Computed values

DD-r2SCAN predicts that a substitutional Sr impurity at the La site (Sr_La) in hexagonal lanthanum sesquioxide (P-3m1, trigonal) (net spin 2 μB at charge +1 and 1 μB at charge 0) (remark: the same atoms are lower as another defect; such values missed their lab check) has an effective phonon energy (charge +1, along the +1/0 configuration coordinate) of 21 meV, a relaxation energy (charge 0, from the geometry of charge +1) of 1.14 eV, a Huang Rhys factor (charge 0, from the geometry of charge +1) of 43, an effective phonon energy (charge 0, along the +1/0 configuration coordinate) of 22 meV and an emission width at 0 K (electron capture at charge +1) of 0.46 eV.

HSE06 predicts that the Li-F pair (Li_Zn–F_O) in indium gallium zinc oxide (P2/m, monoclinic) (with its cations ordered, on the O site with 3 In + 1 Zn neighbours at a mean 2.12 Å, net spin 1 μB at charge +1 and 0 μB at charge 0, in a metastable form at charge +1) (remark: such values missed their lab check) has an effective phonon energy (charge +1, along the +1/0 configuration coordinate) of 28 meV, a relaxation energy (charge 0, from the geometry of charge +1) of 1.19 eV, a Huang Rhys factor (charge 0, from the geometry of charge +1) of 31, an effective phonon energy (charge 0, along the +1/0 configuration coordinate) of 34 meV and an emission width at 0 K (electron capture at charge +1) of 0.54 eV.

r²SCAN predicts that the vacancy-Zn pair (V_In–Zn_In) in c-diindium trioxide (on the In site with 6 O neighbours at a mean 2.18 Å and the In site with 6 O neighbours at a mean 2.19 Å, net spin 4 μB at charge +2 and 3 μB at charge +1) (remark: the same atoms are lower as another defect; the spin is unsure; one charge would lose its carrier to a band; such values missed their lab check) has an effective phonon energy (charge +2, along the +2/+1 configuration coordinate) of 18 meV, a relaxation energy (charge +1, from the geometry of charge +2) of 0.35 eV, a Huang Rhys factor (charge +1, from the geometry of charge +2) of 8.7, an effective phonon energy (charge +1, along the +2/+1 configuration coordinate) of 23 meV and an emission width at 0 K (electron capture at charge +2) of 0.32 eV.

r²SCAN predicts that the Li-Ge pair (Li_Ga–Ge_Ga) in wurtzite gallium mononitride (net spin 2 μB at charge +1 and 1 μB at charge 0) (remark: one charge would lose its carrier to a band; such values missed their lab check) has an effective phonon energy (charge +1, along the +1/0 configuration coordinate) of 21 meV, a relaxation energy (charge 0, from the geometry of charge +1) of 0.28 eV, a Huang Rhys factor (charge 0, from the geometry of charge +1) of 5.4 and an effective phonon energy (charge 0, along the +1/0 configuration coordinate) of 36 meV.